c-boron nitride, (C_B–C_N) defect complex, charge +1, spin 1/2, about Cs symmetry, nucleus: B with 3 N at 1.55 to 1.59 Å and 1 C at 1.60 Å, 1.6 Å from the atom with the most spin, mean of 2 alike | r2SCAN on HSE06 geometries (remark: in a test radical the isotropic part was over 25% off the all-electron value) | isotropic component of the boron-11 hyperfine interaction: -8.65 MHz | ¹¹B anisotropic hyperfine constant b (A∥ = a + 2b): 2.20 MHz